r2SCAN predicts that the (010) surface of Y12Co5Al [Immm] (remark: on (010), C next to Y, H to Co and Y) has a r2SCAN dissociative adsorption energy of CH$_4$ (adjacent fragments) of -1.23 eV.

r2SCAN gives the (001) surface plane of monoclinic MnFe$_3$Ga intermetallic [P2$_1$/m, No. 11] a work function of 4.09 eV.

r2SCAN predicts that KNaCuSi4O10 [P-1] has an E$_{form}$ of -2.61 eV per atom.

r2SCAN predicts that tetragonal FeCo$_3$Ga$_4$ intermetallic [P4/mmm, No. 123] has a K$_0$ of 159 GPa.

LDA predicts that rhombohedral magnesium tantalum carbide (Mg$_2$Ta$_2$C$_3$) [R$\bar{3}$m, No. 166] has a K$_0$ of 141 GPa.

r2SCAN predicts that the (01$\bar{1}$5) surface plane of rhombohedral titanium tantalum nitride (TiTa$_4$N$_5$) [R$\bar{3}$m, No. 166] has a γ$_{surf}$ of 2.49 J/m^2.

r2SCAN gives orthorhombic Mg$_4$NbRh$_4$Zn intermetallic [Cmmm, No. 65] an atomic volume of 16.0 Å³/atom.

r2SCAN gives monoclinic Ge2 Rb2 S5 [C2/c, No. 15] a r2SCAN high-frequency relative permittivity of 3.78.